Calculated properties

Compound & Space group & System & Method & Result \\
\hline
Mg3Zn2O5 & C2/m & Ga substituting for Zn, 1 in 6 & PBE & a-axis lattice constant 10.09 angstrom; unit-cell parameter b 3.053 angstrom; lattice parameter c 7.465 angstrom; avg. dopant–NN distance (6 neighbors) 2.119 angstrom; change in average atomic volume 1.776 % \\
C11b MoSi$_{2}$ & - & (110) surface plane, 6.8 Å thin film & PBEsol & average distance from each atom to its closest neighbor 2.551 angstrom; height difference between the highest and lowest nuclei in the film 4.487 angstrom; shortest interatomic distance 2.513 angstrom \\